Calculated properties

Calculations on ordered SrHf0.5Ti0.5O3 (I4/m) (+2.4% biaxial strain parallel to (110)) with DFT-LDA yield a strain energy of 17.84 meV per atom and a half-trace of the in-plane stress tensor (compression negative) of 9.243 GPa. Calculations on Si2GeSn (Pmm2) (-2.4% biaxial strain in the (001) plane) with GFN1-xTB (tight binding) yield a strain energy of 8.258 meV per atom and a half-trace of the in-plane stress tensor (compression negative) of -2.372 GPa. Calculations on ordered Sn0.2Si0.8C (R3m) (+1.2% biaxial strain parallel to (10-10)) with PET-OMAD-S (machine-learned potential) yield a strain energy of 4.653 meV per atom and a half-trace of the in-plane stress tensor (compression negative) of 5.341 GPa. With MACE-MPA-0 (machine-learned potential), we obtain for ordered Ta1.5Nb0.5O5 (Pm) (-0.5% [010] uniaxial strain) (remark: doubtful) a strain energy of 0.705 meV per atom and a uniaxial tensile stress (negative in compression) of -3.163 GPa. Calculations on ordered W0.5Mo0.5O3 (P4mm) (biaxially strained by +2% in the (001) plane, cell otherwise fixed) with r²SCAN yield a strain energy of 16.60 meV per atom and a half-trace of the in-plane stress tensor (compression negative) of 9.561 GPa. With GFN1-xTB (tight binding), we obtain for ordered GaP0.5As0.5 (Cm) (-2% biaxial strain parallel to (100)) a strain energy of 7.584 meV per atom and a half-trace of the in-plane stress tensor (compression negative) of -2.654 GPa. Calculations on InGaAsSb (P3m1) (+3% shear strain between [0001] and [1-100]) with optB88-vdW yield a strain energy of 1.659 meV per atom and a σ_shear of 0.601 GPa. Calculations on ordered BaZr0.5Ti0.5O3 (P4/mmm) (under uniaxial strain of +1.6% in the [110] direction, other dimensions fixed) with GGA-PBEsol yield a strain energy of 2.956 meV per atom and a uniaxial tensile stress (negative in compression) of 4.673 GPa. With GGA-PBEsol, we obtain for Ge2N4Si (P2_1/m) (+1% biaxial strain parallel to (001)) a strain energy of 2.471 meV per atom and a half-trace of the in-plane stress tensor (compression negative) of 3.721 GPa. Calculations on ordered Al0.5Ga0.5VSe4 (C2) (+0.75% biaxial strain parallel to (001)) with r2SCAN+D3(BJ)-ATM (remark: doubtful: it includes the strain energy of another functional's geometry) yield a strain energy of -1.052 meV per atom. With MACE-MPA-0+D3(BJ) (machine-learned potential), we obtain for ordered Hf0.5Zr0.5S0.75Se1.25 (P3m1) (+3% biaxial strain parallel to (0001)) a strain energy of 17.21 meV per atom and a half-trace of the in-plane stress tensor (compression negative) of 3.723 GPa. Calculations on Cl6CsGeNa (F-43m) (+1.6% biaxial strain parallel to (110)) with GGA-PBEsol yield a strain energy of 0.539 meV per atom and a half-trace of the in-plane stress tensor (compression negative) of 0.416 GPa.